compound  case  functional  remark  energy change on moving the solute from a substitutional site in bulk IrAl to the most stable segregation site [eV]
substitutional Sn on the Al site at the Σ3 (111)[1-10] symmetric tilt grain boundary of CsCl-type IrAl  A = 0.62 nm² per solute  RPBE  not checked against measurements  -2.37